First-principles data

Q: What does r²SCAN give for Au incorporated on the Ir sublattice (Au_Ir) (site 1 of 4) in CoIr9Ti2 (#123) (substitution level 1/36) (remark: not the ground state; doubtful)?
A: The substitution energy is 0.9 eV.

Q: What does HSEsol give for the (001) surface plane of CaO2 (#71) (film 13.7 angstroms in thickness)?
A: The E_vac − E_VBM is 4.9 eV.

Task: estimate the SevenNet-l3i5 (machine-learned potential) result for Rh2Co5 (R-3m).
Answer: G_H 92.21 GPa, polycrystalline Young's modulus (Hill) 245.7 GPa, second-order elastic constant C11 407.5 GPa, second-order elastic constant C12 202.3 GPa, second-order elastic constant C13 137.8 GPa and second-order elastic constant C33 424.8 GPa

Q: What does rev-vdW-DF2 give for S incorporated on the P sublattice (S_P) in ordered InP0.25As0.75 (#6) (substitution level 1/4) (remark: doubtful: it includes the strain energy of another functional's geometry)?
A: The substitution energy is -0.5 eV.

Q: What does r2SCAN+rVV10 give for Mn substituting for Ta in Hf2TaAu (P4/mmm) (1 in 8)?
A: The density of states N(E) averaged over approximately E_F ± 0.4 eV is 0.876 states/eV per atom.

Q: What does PBEsol give for P incorporated on the O sublattice (P_O) (site 2 of 3) in GeO2 (#40) (substitution level 1/24)?
A: The total spin magnetic moment of the cell is 1 Bohr magnetons and the largest local spin magnetic moment μ_spin is 0.472 Bohr magnetons.

Q: What does PBEsol give for the (100) surface plane of Ni2RhRu (#119) (film 5.4 angstroms in thickness)?
A: The work function Φ is 5.1 eV.

Q: What does SCAN+rVV10 give for Ir3Mn (#194) (remark: not the ground state)?
A: The formation energy from the elements is -0.2 eV atom⁻¹.

Q: What does r²SCAN give for WO3 (P4/nmm)?
A: The median ħω of optical transitions is 5.073 eV.

Task: estimate the LDA result for Na incorporated on the Ta sublattice (Na_Ta) in L12 Rh3Ta (#221) (substitution level 1/8).
Answer: density of states N(E) averaged over approximately E_F ± 0.4 eV 0.740 states/eV per atom

Q: What does PBEsol give for Ca2Sr5 (#15)?
A: The volume per atom is 49 Å3/atom.

Task: estimate the LDA result for the (110) surface plane of ZnRh3Nb2 (#123) (film 6.1 angstroms in thickness) (remark: doubtful: it includes the strain energy of another functional's geometry).
Answer: surface energy 2.7 J m-2